DFT results

HfSi₈TaTi₂ (Pm, monoclinic) by PET-OMAD-S (machine-learned potential) → bulk modulus B_0 140 GPa
Mg₄Se₅Zn (C2/m, monoclinic) by MACE-MPA-0 (machine-learned potential) → bulk modulus B_0 63 GPa